Simulation summary

ZrO₂:Y (Pca2₁, 12.5% cation-site substitution, 3.12% of O sites vacant for charge balance), (111) layer strained biaxially by 0%, random alloy modelled by a single Zr₂₈Y₄O₆₂ SQS, no domain walls, long axis as 1 and polarization direction as 3, fluorite taken as the nonpolar reference by DFT-r2SCAN (remark: not checked against measurements; a more distorted form of the stress-free polar phase is lower) -> elastic constant C11 325 GPa, elastic constant C22 361 GPa, elastic constant C33 374 GPa, elastic constant C23 129 GPa, elastic constant C13 108 GPa, elastic constant C12 133 GPa
layered Al-doped Pca2₁ ZrO₂, Al on 12.5% of cation sites filling adjacent cation planes ⊥ b in turn, with compensating vacancies on 3.12% of O sites, σ = 0, Zr₂₈Al₄O₆₂ simulation cell, monodomain, direction 1 = longest axis, direction 3 = +P defined from the fluorite structure by DFT-r2SCAN (remark: not checked against measurements; the polar phase is strongly distorted) -> elastic constant C11 277 GPa, elastic constant C22 387 GPa, elastic constant C33 394 GPa, elastic constant C23 127 GPa, elastic constant C13 92 GPa, elastic constant C12 106 GPa
polar orthorhombic HfO₂ (space group Pca2₁), film orientation (001), biaxial strain +1%, domain state: single, tensor axes: 1 = long axis, 3 = P direction from the fluorite reference by DFT-PBEsol (remark: not checked against measurements) -> elastic constant C11 346 GPa, elastic constant C22 390 GPa, elastic constant C33 373 GPa, elastic constant C23 122 GPa, elastic constant C13 102 GPa, elastic constant C12 125 GPa
wurtzite AlN doped with 8.33% La on the cation sites, (0001) film, -1% epitaxial strain, one Al₄₄La₄N₄₈ SQS supercell, single-domain state by r²SCAN+rVV10 (remark: not checked against measurements) -> elastic constant C11 351 GPa, elastic constant C12 150 GPa, elastic constant C13 111 GPa, elastic constant C33 358 GPa, elastic constant C44 94 GPa
wurtzite GaN with Zn on 25% of the cation sites and W on 8.33% of the cation sites, stress-free, one quasi-random Ga32Zn12W4N48 cell, single domain by DFT-HSE06 (remark: not checked against measurements) -> elastic constant C11 286 GPa, elastic constant C12 113 GPa, elastic constant C13 91 GPa, elastic constant C33 312 GPa, elastic constant C44 78 GPa
O-substituted wurtzite Al₀.₇₅Sc₀.₂₅N (anion-site fraction 12.5%) with compensating cation vacancies (cation-site fraction 4.17%), fully relaxed, single Al₃₄Sc₁₂N₄₂O₆ SQS, single domain by DFT-HSE06 (remark: not checked against measurements) -> elastic constant C11 308 GPa, elastic constant C12 140 GPa, elastic constant C13 117 GPa, elastic constant C33 236 GPa, elastic constant C44 101 GPa
wurtzite Al0.75Sc0.25N with Mg on 4.17% of the cation sites and Hf on 4.17% of the cation sites, stress-free, one quasi-random Al32Sc12Hf2Mg2N48 cell, single domain by DFT (LDA) (remark: not checked against measurements) -> elastic constant C11 310 GPa, elastic constant C12 154 GPa, elastic constant C13 138 GPa, elastic constant C33 204 GPa, elastic constant C44 99 GPa
Pca2_1 HfO₂:Si with 6.25% Si on the cation sublattice and 1.56% uncompensated O vacancies on the O sublattice, zero external stress, one Hf₃₀Si₂O₆₃ SQS supercell, one domain, index 1 for the long axis and 3 for the polar axis, pointing along P relative to fluorite by DFT-HSE06 (remark: not checked against measurements) -> elastic constant C11 288 GPa, elastic constant C22 393 GPa, elastic constant C33 378 GPa, elastic constant C23 133 GPa, elastic constant C13 73 GPa, elastic constant C12 120 GPa